First-principles data

* SnHfO₃ [#160], biaxially strained by -3% in the (0001) plane: PET-OMAD-S (machine-learned potential) strain energy 23.48 meV atom⁻¹, average in-plane stress (tensile positive) -8.928 GPa
* cubic triniobium tin, -2% uniaxial deformation along [111]: MACE-MPA-0 (machine-learned potential) strain energy 3.989 meV atom⁻¹, stress along the uniaxial loading direction (positive for tension) -3.314 GPa
* wurtzite-kesterite Ag₂ZnSiS₄, uniaxial [001] strain of -3%, laterally clamped: r2SCAN+D3(BJ) strain energy 5.580 meV atom⁻¹, stress along the uniaxial loading direction (positive for tension) -2.906 GPa
* 3R-molybdenum diselenide [#160], +0.5% uniaxial deformation along [11̄00]: r2SCAN+D3(BJ) strain energy 0.269 meV atom⁻¹, stress along the uniaxial loading direction (positive for tension) 0.844 GPa
* ordered In₀.₅Al₀.₅As₀.₅Sb₀.₅ [#25], uniaxial [010] strain of +2.4%, laterally clamped: DFT-PBEsol strain energy 4.709 meV atom⁻¹, stress along the uniaxial loading direction (positive for tension) 2.082 GPa
* Zn₆SeSTe₄ [#23], biaxially strained by -0.8% in the (010) plane: DFT-r2SCAN strain energy 1.089 meV atom⁻¹, average in-plane stress (tensile positive) -0.936 GPa
* BaZnO2 [Cmcm], +2% biaxial strain in the (010) plane: r2SCAN+D3(BJ)-ATM strain energy 6.555 meV atom⁻¹, average in-plane stress (tensile positive) 3.355 GPa
* Mg2Hg2Se3Te [R3m], +2% biaxial strain in the (11-20) plane: DFT-r2SCAN strain energy 5.327 meV atom⁻¹, average in-plane stress (tensile positive) 1.443 GPa
* BeZnGe₂As₄ [#82], -1% uniaxial deformation along [110]: DFT-r2SCAN strain energy 0.865 meV atom⁻¹, stress along the uniaxial loading direction (positive for tension) -1.322 GPa
* SiC [Imm2], -1.5% biaxial strain in the (001) plane: PET-OMat-S+D3(BJ) (machine-learned potential) strain energy 8.196 meV atom⁻¹, average in-plane stress (tensile positive) -7.631 GPa
* copper(I) tetracyanoborate [#215], (111) plane strained biaxially by +2.4%, remaining dimensions unchanged: N12 strain energy 6.161 meV atom⁻¹, average in-plane stress (tensile positive) 2.846 GPa
* TaSi [Pnma], +1% uniaxial strain along [001], other dimensions held: SevenNet-0 (machine-learned potential) strain energy 1.283 meV atom⁻¹, stress along the uniaxial loading direction (positive for tension) 2.642 GPa
* MgTe [F-43m], -1.2% uniaxial strain along [001]: DFT (LDA) strain energy 0.292 meV atom⁻¹, stress along the uniaxial loading direction (positive for tension) -0.234 GPa
* cubic aluminum antimonide, (110) plane strained biaxially by +2.4%, remaining dimensions unchanged: DFT (LDA) strain energy 13.10 meV atom⁻¹, average in-plane stress (tensile positive) 2.953 GPa
* fluorite-type nickel disilicide, uniaxial [110] strain of +3%, laterally clamped: GFN1-xTB (tight binding) strain energy 4.501 meV atom⁻¹, stress along the uniaxial loading direction (positive for tension) 2.891 GPa
* cubic zinc telluride, under +6.75% shear between [001] and [110]: DFT-r2SCAN strain energy 13.69 meV atom⁻¹, shear stress σs 2.273 GPa
* zinc-blende beryllium telluride, under +1.5% shear between [110] and [001]: MS1 strain energy 0.848 meV atom⁻¹, shear stress σs 0.807 GPa
* NbVO5 [Pmn21], +1.6% biaxial strain in the (001) plane: vdW-DF3-opt1 strain energy 3.435 meV atom⁻¹, average in-plane stress (tensile positive) 2.710 GPa
* Sr4Sb2O [I4mm], +2.4% biaxial strain in the (001) plane, other dimensions held: DFT-r2SCAN strain energy 11.68 meV atom⁻¹, average in-plane stress (tensile positive) 2.394 GPa
* 2H-tungsten disulphide [#194], +2% uniaxial deformation along [112̄0]: rev-vdW-DF2 strain energy 4.715 meV atom⁻¹, stress along the uniaxial loading direction (positive for tension) 4.223 GPa
* MgLa₂SnO₆ [#148], +0.8% uniaxial deformation along [0001]: optPBE-vdW strain energy 0.442 meV atom⁻¹, stress along the uniaxial loading direction (positive for tension) 1.512 GPa
* D019 WCo3 [P63/mmc], -3% uniaxial strain along [0001], other dimensions held: EAM (force field) strain energy 13.27 meV atom⁻¹, stress along the uniaxial loading direction (positive for tension) -12.19 GPa
* rhombohedral Ca3SiO5 [R3m], -3.6% biaxial strain in the (10-10) plane: DFT-PBEsol strain energy 22.05 meV atom⁻¹, average in-plane stress (tensile positive) -7.634 GPa
* wolframite InTaO4 [P2/c], +1% uniaxial strain along [010]: DFT-PBEsol strain energy 0.587 meV atom⁻¹, stress along the uniaxial loading direction (positive for tension) 1.558 GPa